Computed values

CuBSSe (I212121), As-for-S substitution, 1 in 8
functional: r²SCAN+rVV10
net spin magnetisation per cell: 1 μ_B
largest local spin magnetic moment μ_spin: 0.144 μ_B

GaInNAs (Pmc21), (110) facet, 6.6 Å film
functional: PBEsol
surface energy σ: 0.64 J/m2

Nb5Mo (P4/mmm)
functional: MACE-MPA-0 (machine-learned potential)
lowest Γ-point phonon frequency excluding acoustic modes (imaginary reported as negative): 52.37 1/cm

Sn3Mn2O8 (C2/m)
functional: HSE06
closest atom–atom distance: 2.026 Å

copper(II) tantalate (Imm2), (100) facet, 11.3 Å film
functional: PBEsol
largest local spin magnetic moment μ_spin: 0.560 μ_B

Al2TaTiC4 (C2/m)
functional: r2SCAN
unit-cell parameter a: 10.03 Å
unit-cell parameter b: 3.094 Å
cell length c: 5.352 Å
volumetric mass density: 6.721 g/cm3
nearest-neighbor distance averaged over all atoms: 2.151 Å
β angle of the conventional unit cell: 100.2 deg

Sr2AuN (R-3m), (11-20) surface, 3.8 Å film
functional: r2SCAN
surface energy σ: 0.56 J/m2

YHSe2, neutral vacant Y site in a sheet, 32-atom cell
functional: TASK
remark: doubtful
ionisation energy: 5.26 eV

Pb8S4SeTe3 (P-1), neutral Pb-on-S antisite defect (site 1 of 2), 32-atom cell, from the pure elements
functional: AM05
remark: doubtful: it includes the strain energy of another functional's geometry
ΔEf: 2.79 eV

Ag2CaTeSe4 (Imma), (110) facet, 14.1 Å film
functional: HSE06
work function Φ: 5.00 eV

PdCoGe2Si2 (R3m), (11-20) facet, 7.9 Å film
functional: SG4
work function Φ: 4.72 eV

Y4N3 (R-3m), (11-20) facet, 5.2 Å film
functional: r²SCAN+D3(BJ)-ATM
electronic density of states near the Fermi level (within about 0.2 eV): 0.676 states/eV per atom

ramsdellite titanium(IV) oxide (Pnma), Ge-for-Ti substitution, 1 in 8
functional: DD-RSH-CAM
calculated largest eigenvalue gap in the neighborhood of the Fermi level: 5.268 eV
calculated highest occupied to lowest unoccupied eigenvalue gap: 5.268 eV
lab value: undoped TiO2 (anatase, I41/amd): band gap 3.26 eV

MoNbTa2C3 (R3m)
functional: PBEsol
electronic density of states near the Fermi level (within about 0.4 eV): 0.430 states/eV per atom

face-centered cubic cobalt metal
functional: SCAN
net magnetic moment μ: 1.80 μ_B/atom
lab value: saturation moment per atom 1.7 μB (close-packed cubic)

Sc4C3 (I-43d)
functional: M06-SX
calculated largest eigenvalue gap in the neighborhood of the Fermi level: 1.281 eV
calculated highest occupied to lowest unoccupied eigenvalue gap: 1.281 eV

Al5CuRh6 (C2/m), neutral Cu-on-Rh antisite defect (next to 6 Al and 2 Cu), 36-atom cell
functional: HSE06
electronic density of states near the Fermi level (within about 0.4 eV): 0.142 states/eV per atom

Cu2Ce2Mg (P4/mbm), (100) facet, 7.7 Å film
functional: PBEsol
surface energy σ: 1.37 J/m2

Cr5KS8 (C2/m), neutral K self-interstitial, 28-atom cell, from the pure elements
functional: r²SCAN+rVV10
remark: not the ground state; doubtful: it includes the strain energy of another functional's geometry
ΔEf: 0.27 eV

Al3AgSc3Ge2 (P-62m), (10-10) facet, 5.8 Å film
functional: PBEsol
work function Φ: 3.46 eV

MnP-type NiSi (Pnma), (001) surface, 8.3 Å film
functional: vdW-DF2
electronic density of states near the Fermi level (within about 0.2 eV): 0.507 states/eV per atom

Al5Ga3P8 (R3m), neutral vacant Ga site (site 3 of 3), 48-atom cell
functional: r2SCAN
remark: doubtful: the moment doesn't fit the electron count, so bands are partly filled on this k-mesh
net spin magnetisation per cell: 0.750 μ_B
largest local spin magnetic moment μ_spin: 0.391 μ_B

2H-WTe2 (P63/mmc)
functional: revTPSS
calculated band-gap energy: 0.88 eV
lab value: WTe2 (1T', 6-layer polytype): band gap 0.06 eV (quantum spin Hall monolayer on bilayer graphene/6H-SiC, scanning tunneling spectroscopy)

Cu2BaSb2Se6 (P-1), (010) facet, 13.6 Å film
functional: HSE06
calculated band-gap energy: 1.23 eV

PbGe2Br6, ultrathin sheet
functional: HISS
E_vac − E_CBM: 3.96 eV

Ag2Ba2S2Se (C2/m)
functional: HSE06
unit-cell parameter a: 15.07 Å
unit-cell parameter b: 4.454 Å
cell length c: 6.308 Å
volumetric mass density: 5.175 g/cm3
nearest-neighbor distance averaged over all atoms: 2.730 Å
β angle of the conventional unit cell: 106.3 deg

GeSi6C (R3m), (11-20) facet, 7.4 Å film
functional: MS-PBEl
electronic density of states near the Fermi level (within about 0.2 eV): 0.174 states/eV per atom

potassium tribromide (P-1)
functional: HSE06
calculated smallest valence-to-conduction band gap at the same k-point: 2.248 eV

ZnSnGeO5 (C2/c)
functional: LAK
remark: doubtful
harmonic average of the effective mass of holes over crystal directions: 1.606 m_e

Bi2Ga2Pt4ZrHf3 (C2)
functional: r²SCAN+D3(BJ)-ATM
electron band mass: 0.72 m_e

Nb3Ti4 (I4/mmm), (101) facet, 9.7 Å film
functional: HSEsol
calculated band-gap energy: 0.00 eV

Pb4S2SeTe (P4mm)
functional: r2SCAN
unit-cell parameter a: 4.371 Å
cell length c: 12.53 Å
volumetric mass density: 7.625 g/cm3
nearest-neighbor distance averaged over all atoms: 2.912 Å
average distance d_avg from Pb to the 6 nearest atoms: 3.112 Å